PBE gives orthorhombic H2NbSc (No. 47) (+1.2% biaxial strain in the (100) plane) (remark: without LO-TO splitting) a highest zone-center phonon of 1382 cm-1.